Q: What does HSEsol give for a neutral Na-site vacancy in NaReO4 (C2/c) (simulation box of 24 atoms)?
A: The calculated largest energy gap near the Fermi level is 4.368 eV, the calculated HOMO-LUMO gap is 0.000 eV, the total magnetic moment per cell is 1 μB and the largest local spin magnetic moment μ_spin is 0.148 μB.